Simulation summary

When rhombohedral AgLiO6Ta2 in R3 (on the lattice of NaLiTa2O6) is calculated with optB88-vdW (remark: doubtful), the hole mass (harmonic mean over directions) is 1.914 m_e.